{"compound": "Zn2MgS3", "space_group": "I-4m2", "system": "(100) slab, t_film = 3.8 Å", "method": "AM05", "electron affinity χ [eV]": 2.87}
{"compound": "Pd2CuIn", "space_group": "I4/mmm", "system": "(100) surface, 10.1 Å film", "method": "optB88-vdW", "remark": "doubtful", "N(E) within ~0.2 eV of EF [states/eV per atom]": 0.375}